Simulation summary

Formula; Space group; Theory; Remark; Highest Γ-point phonon frequency [1/cm]
MgPdNiIn; F-43m; SOGGA11; without LO-TO splitting; 241
trigonal TiTaSiC3; P3m1; hybrid DFT (HSE06); without LO-TO splitting; 742